DFT results

| Compound | Symmetry | System | Theory | Remark | Result | measured |
|---|---|---|---|---|---|---|
| Ba$_2$Pd$_3$In | #166 | - | LDA | - | DOS near E$_F$ (about ±0.4 eV) 0.589 states/eV per atom | - |
| Ga$_2$S$_2$Se | #109 | - | HSE06 | - | volume per atom 25 Å³/atom | - |
| Cs$_2$CuAuCl$_2$Br$_4$ | #139 | - | PBEsol | - | Debye temperature from elastic constants 133.6 K | - |
| DyAgSn | #186 | (10-10) face, t$_{film}$ = 4.1 Å | r2SCAN | - | spin polarisation of the electronic states near the Fermi level -72.04 %; highest spin moment of any atom 4.598 μ_B | - |
| BiInSb$_2$Te$_6$ | #6 | freestanding sheet, 2L | HSE06+D3(BJ) | - | calculated E$_g$ 0.5 eV | - |
| FeAg$_3$C$_6$N$_6$ | #162 | - | HSE06 | - | highest spin moment of any atom 0.984 μ_B | - |
| Fe2CoNi3 | P-3m1 | - | r²SCAN+SOC | - | DOS near E$_F$ (about ±0.2 eV) 0.894 states/eV per atom; highest spin moment of any atom 2.780 μ_B; max. abs. orbital moment on a single atom 0.075 μ_B | - |
| HfZrAg | #129 | (100) face, t$_{film}$ = 7.7 Å | PBEsol | - | DOS near E$_F$ (about ±0.2 eV) 0.942 states/eV per atom | - |
| SrZn$_2$In | #160 | (11-20) face, t$_{film}$ = 6.6 Å | HSE06 | doubtful: it includes the strain energy of another functional's geometry | surface energy per unit area 0.7 J/m² | - |
| MgLa2N2 | I4/mmm | (100) surface, 9.3 Å film | PBEsol | - | surface energy per unit area 1.2 J/m² | - |
| Mo$_2$CrIr$_5$ | #38 | neutral molybdenum antisite on the iridium site (site 2 of 3), calculated in a cell of 32 atoms | r2SCAN | - | mean outward NN displacement Δr around the defect 0.004 Å; maximum host-atom displacement Δr$_{max}$ 0.040 Å | - |
| PtNb$_2$Te$_6$ | #12 | molybdenum on the niobium site, 1 out of 10 | mBEEF | doubtful: it includes the strain energy of another functional's geometry | energy of substitution 1.1 eV | - |
| AuCu4 | I4/m | (110) surface, 16.5 Å film | PBEsol | - | surface energy per unit area 1.8 J/m² | Cu0.8Au0.2 (alloy): mean surface energy = 1.16 J/m² (1123 K) |
| IrZnIn$_2$ | #194 | neutral indium vacancy, 32-atom cell, μ$_i$ = μ$_i$(pure element) | PBEsol | - | E$_f$ 0.0 eV | - |
| CsBr$_2$ | #139 | (110) face, t$_{film}$ = 13.8 Å | HSE06 | - | surface energy per unit area 0.1 J/m² | - |
| BaSrAl4O8 | Imm2 | neutral O vacancy (site 1 of 3), 28-atom cell, from the pure elements | SevenNet-0+D3(BJ) (machine-learned potential) | - | E$_f$ 6.9 eV | - |